With PBEsol on rescaled r2SCAN geometries, we obtain for the phosphorus interstitial (P<sub>i</sub>) in tantalum nitride (P-6m2, hexagonal) (kick-out geometry (lowest energy), P in the N site with the ejected N nearby, neighbours of P: 1 N, 6 Ta, host N moved off lattice positions, P source PH<sub>3</sub>, by-product H<sub>2</sub>) (remark: not checked against measurements; the small cell strains the interstitial, raising its energy) a solution energy without ZPE correction of 7.11 eV and a solution energy E<sub>sol</sub> with r²SCAN ZPE of 6.97 eV.

Calculations on the silicon nitride cluster model SiF<sub>3</sub>-N(SiH<sub>3</sub>)<sub>2</sub> in the second intermediate state of its Si–N bond-breaking reaction with aqueous HF<sub>2</sub>⁻ (6 further explicit waters, etchant at 1 mol/L, associative path; at this point: adduct) with B3LYP-D4/C-PCM yield a d(Si–N) for the bond to the leaving group of 1.829 angstrom.

With ωB97M-V//ωB97X-D3(BJ), we obtain for the gas-phase dissociation SiMe3(SMe)⁺ → SiMe3 + SMe⁺ (rearranged) (remark: not checked against measurements) a dissociation energy at 0 K of 3.45 eV.

With HSE06, we obtain for an O vacancy near the interface of Al2O3 on As-terminated In0.5Ga0.5As(001) (4.6 Å into the amorphous Al2O3 from interface 2, the lower As-terminated (001) face of In0.5Ga0.5As against Al2O3, at a site bonded to 3 Al, Fermi level at the VBM of In0.5Ga0.5As, against O2 molecules) (remark: one site in one model; not checked against measurements) a ΔE<sub>f</sub>, charge state 0 of 6.31 eV.

With rev-vdW-DF2, we obtain for MoH2Cp2 adsorbed on Mo/Si-terminated tetragonal MoSi2(110) (remark: this method missed its lab check on binding energies) a G<sub>ads</sub> (harmonic), 10 Pa, 200 °C of -1.55 eV, a G<sub>ads</sub> (harmonic), 10 Pa, 300 °C of -1.28 eV and a G<sub>ads</sub> (harmonic), 10 Pa, 400 °C of -1.01 eV.

Calculations on lanthanum substituting for hafnium neighboring tantalum substituting for hafnium (La<sub>Hf</sub>–Ta<sub>Hf</sub>) in ordered Hf<sub>0.5</sub>Zr<sub>0.5</sub>O<sub>2</sub> (Pc, monoclinic) (spin-1/2 center of approximate C1 symmetry in the +1 charge state, polar o-phase, Hf and Zr ordered on alternate (001) planes) with r2SCAN on HSE06 geometries (remark: a lower, rearranged state exists) yield a total spin population on the Hf atoms of -0.02 electrons, a total spin population on the La atoms of 0.03 electrons, a total spin population on the O atoms of 0.99 electrons, a total spin population on the Ta atoms of 0.00 electrons and a total spin population on the Zr atoms of -0.01 electrons.

With DD-PBE0 on HSE06 geometries, we obtain for iridium substituting for zirconium (Ir<sub>Zr</sub>) in baddeleyite (zirconium dioxide) (charge +3, spin 2, about C1 symmetry, nucleus: Zr with 7 O at 2.04 to 2.26 Å, 3.23 Å from the atom with the most spin) a net spin within the atom's Voronoi cell of 0.000 electrons.

Calculations on aluminum substituting for silicon neighboring aluminum substituting for silicon (Al<sub>Si</sub>–Al<sub>Si</sub>) in 4H-silicon carbide (ground-state structure at each charge state q) with r²SCAN (remark: the spin is unsure; its two charges lie on unlike sites or axes; not checked against measurements) yield a (0/-) acceptor level above the valence band of 0.20 eV, a dε(0/-1)/dP, referenced to the VBM of 1 meV/GPa and a pressure derivative of the (0/-1) level depth below the conduction-band minimum of 2 meV/GPa.

Calculations on HfHCpN adsorbed on Hf/N-terminated HfN(100) with rev-vdW-DF2 yield a net Bader charge of the adsorbate of -0.85 e, a work function change upon adsorption at one adsorbate per 1.03 nm² of 0.47 eV and a largest harmonic frequency of the adsorbed species of 3148 cm-1.

Calculations on the reaction SiCl<sub>3</sub>CH<sub>3</sub>* → CH<sub>3</sub>* + SiCl<sub>3</sub>* on Si/Ti-terminated C54-TiSi<sub>2</sub>(131) (axes a < b < c) with optB88-vdW//rev-vdW-DF2 (remark: the same calculation in rev-vdW-DF2 missed its lab check; the path may rise further; only an estimate, as no saddle converged; further bonds break past the saddle) yield a transition-state energy relative to the adsorbed reactant of 0.65 eV and an E<sub>TS</sub> relative to the gas-phase reactant of -0.39 eV.

With r²SCAN, we obtain for sodium substituting for tin neighboring the hydrogen interstitial (Na<sub>Sn</sub>–H<sub>i</sub>) in alpha-tin monoxide (P4/nmm, tetragonal) (in the q = 0 charge state) (remark: such values missed their lab check, which had only other elements) a Sn 3d binding energy shift relative to defect-free bulk in the initial-state approximation (single atom 4.3 Å from the defect centre) of -0.14 eV, a Sn 3d binding energy shift from the defect-free crystal in the initial-state approximation, for one atom 4.6 Å from the defect centre (lower value of 2 site types at this distance) of -0.20 eV and an initial-state ΔE<sub>B</sub>(Sn 3d) w.r.t. perfect crystal (one atom at r = 4.6 Å from defect center, higher-valued of 2 site types at this r) of -0.05 eV.

Calculations on an N vacancy near the Si<sub>3</sub>N<sub>4</sub>/Al<sub>0.25</sub>Ga<sub>0.75</sub>N interface, polar faces of Al<sub>0.25</sub>Ga<sub>0.75</sub>N (1.4 Å into the amorphous Si3N4 from interface 2, the N face, (000-1), of Al0.25Ga0.75N against Si3N4, total charge +1, reaction: the N vacancy + H2 → 2 H on its cations) with HISS + transition-state theory with a kT/h prefactor (remark: one path at one site in one model; the bonds that change differ from those named; the reactants have a lower arrangement; not checked against measurements) yield a base-10 logarithm of the zero-point-corrected forward rate in s⁻¹ at 125 °C of 3.0 and a base-10 logarithm of the zero-point-corrected forward rate in s⁻¹ at 400 °C of 7.3.

Calculations on a P vacancy near the HfO<sub>2</sub>/In-terminated InP(001) interface (site 8.0 Å inside InP from interface 1, where the upper (001) face of InP, terminated by cations, meets HfO<sub>2</sub>, with 4 In nearest neighbours) with r²SCAN (remark: one site in one model; not converged with the cell's size; the same calculation in HSE06 missed its lab check) yield an energy of the +1/-1 transition level relative to the valence-band edge of InP of 0.76 eV.

Calculations on a bilayer of α-In2Se3-type Al2Te3 (fourfold side down) on α-In2Se3-type Al2Te3 (fourfold side up) in AcBbA AbBcA stacking (sites lettered from the bottom, anions in capitals) with r2SCAN+rVV10 (remark: not checked against measurements) yield an E − E(AcBbA BcCaB) of 79.98 meV per unit cell and an interlayer gap Δz between the interfacial atomic planes of 4.382 angstrom.

With r2SCAN molecular dynamics, we obtain for the recoil ejection of TiH from the surface of H-modified TiN(100) (8.4 H nm⁻² added to the bare surface) (single-trajectory MD, 8.8 eV recoil of the whole TiH group along the outward surface normal, 4 Ti-N and 1 Ti-H bonds to the surface, Ti 2.78 Å below the highest atom, 0.71 nm² cell, 0 K) a vertical displacement of TiH at 8.8 fs of 0.510 angstrom, a vertical displacement of TiH at 19.1 fs of 1.05 angstrom, a vertical displacement of TiH at 29.49 fs of 1.52 angstrom, a vertical displacement of TiH at 42.99 fs of 2.02 angstrom, a vertical displacement of TiH at 60.99 fs of 2.54 angstrom and a vertical displacement of TiH at 81.99 fs of 3.02 angstrom.

With ωB97X-D3(BJ), we obtain for gaseous Nb(O)HEt2 (name: diethylhydridooxoniobium) a R_Nb–O of 1.684 angstrom, a Nb–H interatomic distance (central atom to ligand) of 1.806 angstrom, a Nb–C interatomic distance (central atom to ligand) of 2.153 angstrom, a bond angle ∠(C–Nb–C) of 93 deg, a C–Nb–H angle of 120 deg and a C–Nb–O angle of 107 deg.

With rev-vdW-DF2 on r2SCAN+rVV10 geometries, we obtain for the reaction Zn-O + NH3 → Zn-NH2 + H-O of one molecule with one Zn-O bond in a-InGaZnO<sub>4</sub> (at one 1.95 Å bond picked for a low transition state and for a low product, with the attacked Zn bonded to 4 O, and the leaving O to 2 Zn, 1 Ga and 1 In at angles of 90°, 104° and 157° to the bond) (remark: barely checked against measurements; a learned potential made the glass; other bonds change too; probably about 0.2 eV too low, to judge by coupled cluster on molecules; the search is unsure in glasses with a metal; the attacked bond doesn't fully break; a higher saddle may lie on the way) a saddle-point energy (isolated molecule + pristine glass taken as zero) of 0.20 eV.

Calculations on carbon substituting for oxygen neighboring a vacancy on the oxygen sublattice (C<sub>O</sub>–V<sub>O</sub>) in monoclinic hafnia (at O sites with 4 Hf neighbors (average 2.20 Å) and 3 Hf neighbors (average 2.08 Å), spin moment 1 μB in the -1 charge state and 0 μB in the -2 charge state, with the -2 charge state in a metastable structure) with HSE06 + one-dimensional multiphonon theory (remark: such values missed their lab check badly, and real capture can be far faster) yield a direct nonradiative multiphonon electron capture cross section at T = 300 K, initial charge state -1 of 5.6e-18 cm², a direct nonradiative multiphonon electron capture cross section at T = 150 K, initial charge state -1 of 1.6e-18 cm², a direct nonradiative multiphonon electron capture cross section at T = 450 K, initial charge state -1 of 9.1e-18 cm², an electron trapping coefficient at 300 K via direct multiphonon emission, trap charge state -1 prior to capture of 5.3e-11 cm³/s and an apparent activation energy for thermally activated electron capture, from σ<sub>n</sub>(T) near 300 K, capture at charge -1 of 0.04 eV.

Calculations on the etch step *OH + *OH → *O + H2O(g) (H2O forming from OH and a neighbouring OH; once the site has reacted with 2 HF) on bare α-Al2O3(1-102) (1.22 nm² cell) with HSE06-D3(BJ)//r2SCAN+rVV10 (remark: not checked against measurements; a better way to the gas may need less; the product is barely a minimum) yield a desorption energy of the gas-phase product of 2.33 eV.

With rev-vdW-DF2, we obtain for CH<sub>3</sub>OH* dissociation into CH<sub>3</sub>* and OH* on Mo(110) with 4.5 preadsorbed N(CH<sub>3</sub>)<sub>2</sub> per nm² (slab area 1.12 × 10⁻¹⁴ cm² per cell) (remark: this method missed its lab check on clean surfaces' barriers; the layer rearranges into a higher form than its reference, and a lower one may exist; only an estimate, as no saddle converged; it binds differently on the clean surface) an E<sub>TS</sub>(covered) − E<sub>TS</sub>(clean), both relative to the gas phase of 0.42 eV.

Calculations on an In atom (bonded to 6 O; 2.76 Å from the defect) at interstitial H (charge -1; as a hydroxyl; nearest metals In at 2.7 Å, In at 2.8 Å, Zn at 2.9 Å, In at 3.2 Å and In at 3.3 Å) in amorphous In-Ga-Zn oxide (In:Ga:Zn = 10:1:1) with r²SCAN (remark: such values missed their lab check, which had only other elements; a learned potential made the glass; it may ionize in a larger cell; metals trap two of the electrons, and in HSE06 such forms are almost never as stable as charge +1) yield a C_Q (e²qQ/h) of ¹¹⁵In of 254 MHz and an electric-field-gradient (EFG) asymmetry η of 0.85.

Calculations on an O atom (bonded to 1 In, 1 Ga and 2 Zn; 2.82 Å from the defect) at interstitial H (charge +1; as a hydroxyl; nearest metals Zn at 2.4 Å, Ga at 2.5 Å, Zn at 2.5 Å, In at 2.9 Å and In at 3.1 Å) in amorphous indium gallium zinc oxide with an atomic ratio of In:Ga:Zn = 3:2:1 with r²SCAN (remark: not checked against measurements; a learned potential made the glass; without the cell's charged background, about 0.2 eV higher per unit of positive charge; with the core hole its sign may differ) yield an O 1s binding energy shift in the initial-state approximation, relative to the O mean in the pristine film of 0.27 eV and an initial-state oxygen 1s core-electron binding energy minus that of the same atom without the defect of 0.40 eV.

Calculations on gaseous TiF3Cl (name: chlorotrifluorotitanium) with G0W0@ωB97X-D3(BJ)//ωB97X-D3(BJ) (remark: not checked against measurements) yield an E<sub>B</sub> of occupied level 1 (numbered from the HOMO, degenerate levels grouped) of 12.9 eV, an E<sub>B</sub> of occupied level 2 (numbered from the HOMO, degenerate levels grouped) of 14.0 eV, an E<sub>B</sub> of occupied level 3 (numbered from the HOMO, degenerate levels grouped) of 15.7 eV, an E<sub>B</sub> of occupied level 4 (numbered from the HOMO, degenerate levels grouped) of 16.2 eV, an E<sub>B</sub> of occupied level 5 (numbered from the HOMO, degenerate levels grouped) of 16.6 eV and an E<sub>B</sub> of occupied level 6 (numbered from the HOMO, degenerate levels grouped) of 17.0 eV.

Calculations on a t-Hf<sub>0.5</sub>Zr<sub>0.5</sub>O<sub>2</sub> (101) slab in vacuum (P42/nmc, 6 cation layers) (indexed on a 3.6 × 3.6 × 5.2 Å cell, Hf/Zr in alternating planes, bare, 2 Sc_Hf + 1 V_O per 45 Å² cell, dopants in the middle layers) with LDA on r2SCAN+rVV10 geometries (remark: not checked against measurements; the doped film is only metastable; includes a rearrangement of a face) yield a ΔE<sub>sol</sub> for host + bixbyite Sc<sub>2</sub>O<sub>3</sub> → Sc-doped host + monoclinic HfO<sub>2</sub> of 0.442 eV per Sc and an absolute change in vacuum-level offset upon doping of 0.32 eV.

Calculations on an O atom (bonded to 1 In and 3 Zn; 3.98 Å from the defect) at an O vacancy holding two H (charge +2; as one H on metal and a hydroxyl; the missing O was bonded to 1 In and 2 Zn; nearest metals Zn at 1.9 Å, Zn at 2.0 Å, In at 2.2 Å, Zn at 2.7 Å and Zn at 3.1 Å) in amorphous indium gallium zinc oxide with an atomic ratio of In:Ga:Zn = 5:1:6 with LAK on r2SCAN geometries (remark: such values missed their lab check; a learned potential made the glass) yield an oxygen-17 quadrupolar coupling C_Q of -1.40 MHz.

Calculations on Mo<sub>i</sub> diffusion in carbon (Fd-3m, cubic) (path: the lowest for long-range travel, charge 0) with HSE06 yield a migration energy of 4.13 eV.

Calculations on a C atom (bonded to 4 Si at 1.87 to 2.01 Å; 2.9 Å from the defect's centre; 1.5 Å into the 4H-SiC from the interface at the Si face (0001) of 4H-SiC) at a C vacancy (charge 0; 3.8 Å into the 4H-SiC from the interface at the Si face (0001) of 4H-SiC) in a stack of SiO2 on the polar faces of 4H-SiC with PBEsol ΔSCF on HSE06 geometries (remark: atoms' shifts narrowly missed their lab check; one small model of the interface) yield a C 1s binding energy minus its average over interior sites of the 4H-SiC without the defect of 0.32 eV, an initial-state part of ΔE<sub>B</sub>(C 1s) w.r.t. the mean E<sub>B</sub> of interior sites in 4H-SiC with the defect absent of 0.48 eV and a final-state contribution to the C 1s core-level shift relative to the mean line inside defect-free 4H-SiC of -0.16 eV.

With RPBE at r2SCAN's lattice, we obtain for germanium substituting for yttrium neighboring nitrogen substituting for oxygen (Ge<sub>Y</sub>–N<sub>O</sub>) in cubic yttria (Ia-3, cubic) (charge state +3, C1 symmetry) a length of the defect's N-O bond of 1.370 angstrom.

Calculations on the reaction SiH4(g) → SiH3* + H* (dissociative adsorption; SiH3 goes to the In atom and H to the N atom) at two top atoms that face each other across a trough (bare In and bare N) on clean (10-10) surface of InN (slab model with a 1.61 nm² lateral cell) with r2SCAN+rVV10 (remark: this method missed its lab check on barriers; a lower path may exist; other bonds change too; the product isn't quite the equation's) yield a reverse reaction barrier of 1.01 eV.

With B3LYP-D4/C-PCM, we obtain for the first transition state in the aqueous cleavage of the Si-O bond of Si(OH)3-OH by H3PO4 (4 further explicit waters, etchant at 1 mol/L, associative path; at this point: Si-O forms) a d(Si–O) for the bond to the leaving group of 1.671 angstrom, an absolute value of the imaginary frequency of 137 cm-1, a Si-O distance (forming bond) of 2.230 angstrom and an entering group–reaction centre–leaving group angle of 82 deg.

Calculations on an Al vacancy near the interface of Al2O3 on Al0.25Ga0.75N(0001) (6.0 Å into the Al0.25Ga0.75N from interface 1, the Ga face, (0001), of Al0.25Ga0.75N against Al2O3, at a site bonded to 4 N) with HSE06 (remark: one site in one model; this method missed its lab check) yield an effective Hubbard correlation energy U of the defect at charge -1 of 0.47 eV and an effective Hubbard correlation energy U of the defect at charge -2 of 0.43 eV.

Calculations on chromium substituting for magnesium (Cr<sub>Mg</sub>) in rock salt magnesium oxide (charge 0, spin 2, about D4h symmetry, nucleus: Cr with 6 O at 2.07 to 2.20 Å, part of the defect and with the most spin) with PBEsol on HSE06 geometries yield a net spin within the atom's Voronoi cell of 3.566 electrons.